Crystal & Space group & Case & Functional & Density of states N(E) averaged over approximately E$_{F}$ ± 0.4 eV [states/eV per atom] \\
\hline
hexagonal PtCu$_{6}$Zn & P-6m2 & gold incorporated on the copper sublattice (AuCu) (site 1 of 2), 1 in 18 & r2SCAN+SOC & 0.334 \\
hexagonal WAl$_{5}$ & P6$_{3}$22 & zinc incorporated on the tungsten sublattice (ZnW), 1 in 8 & DFT (r2SCAN) & 0.247 \\